First-principles data

SbGaO3 (R3m) by LDA -> hole conductivity effective mass (directional harmonic mean) 1.583 mₑ